Computed values

Na₃POS₃ [R3m], compare: structure
functional: PBE
DFT-PBE energy gap Eg: 2.62 eV